* tetragonal Co2Cu2Al (I4/mmm, No. 139): r2SCAN (remark: doubtful: it relaxed to a cell whose proportions differ from the given one's by over 8%) ΔEf -0.06 eV/atom
* cubic SrCa3Ag (Pm-3m, No. 221): r2SCAN ΔEf -0.08 eV/atom
* tetragonal ordered InP0.2Sb0.8 (I-4, No. 82): r2SCAN+rVV10 ΔEf -0.22 eV/atom
* rhombohedral Ti2GaN (R-3m, No. 166): LDA ΔEf -1.48 eV/atom
* tetragonal Ga5NP4 (I-4, No. 82): PBEsol ΔEf -0.38 eV/atom
* Ba3Ti2S6 (I4/mmm): LDA (remark: doubtful: it includes the strain energy of another functional's geometry) ΔEf -1.95 eV/atom
* monoclinic In3GaP2Sb2 (Cm, No. 8): PET-OMAD-S (machine-learned potential) ΔEf -0.12 eV/atom
* KAuSi2 (P4/mmm): r2SCAN ΔEf 0.38 eV/atom
* tetragonal NiAl4Si (P4/mmm, No. 123): PET-OMat-S (machine-learned potential) ΔEf -0.25 eV/atom
* cubic MgScIrPt (F-43m, No. 216): r2SCAN ΔEf -0.98 eV/atom
* tetragonal Ti2V2Pt (I4/mmm, No. 139): r2SCAN ΔEf -0.48 eV/atom
* orthorhombic TiCuGaAl (Pmmm, No. 47): r2SCAN ΔEf -0.42 eV/atom
* SnPb3SSe3 (R3m): LDA (remark: doubtful: it includes the strain energy of another functional's geometry) ΔEf -0.54 eV/atom
* BaPb3S4 (Cmmm): r2SCAN ΔEf -1.12 eV/atom
* monoclinic AlGaPBi (Cc, No. 9): PET-MAD-S 1.6 (machine-learned potential) ΔEf -0.25 eV/atom
* orthorhombic CrRh (Pmma, No. 51): r2SCAN ΔEf 0.07 eV/atom